a-In–Ga–Zn–O with cation ratio In:Ga:Zn = 1:1:4, O atom (bonded to 4 Zn; 2.90 Å from the defect) at interstitial H (charge -1; as H on metal; nearest metals Zn at 1.6 Å, Zn at 1.7 Å, In at 2.9 Å, In at 2.9 Å and Zn at 3.0 Å) | r²SCAN (remark: not checked against measurements; a learned potential made the glass; usually not the lowest form at this charge; without the cell's charged background, about 0.2 eV higher per unit of positive charge; with the core hole its sign may differ) | initial-state contribution to the O 1s binding energy shift from the average over O atoms in the defect-free film: -0.35 eV | ΔE_B(O 1s, initial state) with respect to the same site in the defect-free cell: 0.04 eV
melt-quenched amorphous InGaZnO4 (quench rate 270 K/ps), O atom (bonded to 2 In and 2 Zn; 3.89 Å from the defect) at two interstitial H from a split H2 (charge 0; as one H on metal and a hydroxyl; the metals nearest to either H are Zn at 1.7 Å, In at 2.1 Å, Zn at 2.5 Å, Zn at 2.5 Å and In at 2.7 Å) | r²SCAN (remark: not checked against measurements; a learned potential made the glass; with the core hole its sign may differ) | initial-state contribution to the O 1s binding energy shift from the average over O atoms in the defect-free film: -0.29 eV | ΔE_B(O 1s, initial state) with respect to the same site in the defect-free cell: 0.20 eV
amorphous Ga-Zn oxide (Ga:Zn = 2:1), O atom (bonded to 2 Ga and 1 Zn; 3.96 Å from the defect) at interstitial H (charge -1; as a hydroxyl; nearest metals Ga at 2.4 Å, Ga at 2.6 Å, Ga at 2.8 Å, Ga at 2.9 Å and Ga at 3.1 Å) | r²SCAN (remark: not checked against measurements; a learned potential made the glass; metals trap two of the electrons; without the cell's charged background, about 0.2 eV higher per unit of positive charge; with the core hole its sign may differ) | initial-state contribution to the O 1s binding energy shift from the average over O atoms in the defect-free film: 0.29 eV | ΔE_B(O 1s, initial state) with respect to the same site in the defect-free cell: 0.20 eV
a-In–Ga–Zn–O with cation ratio In:Ga:Zn = 1:4:1, O atom (bonded to 3 Ga; 3.45 Å from the defect) at interstitial H (charge -1; as H on metal; nearest metals Ga at 1.7 Å, Zn at 1.9 Å, Zn at 2.6 Å, Ga at 3.1 Å and Ga at 3.3 Å) | r²SCAN (remark: not checked against measurements; a learned potential made the glass; usually not the lowest form at this charge; without the cell's charged background, about 0.2 eV higher per unit of positive charge; with the core hole its sign may differ) | initial-state contribution to the O 1s binding energy shift from the average over O atoms in the defect-free film: 0.06 eV | ΔE_B(O 1s, initial state) with respect to the same site in the defect-free cell: -0.41 eV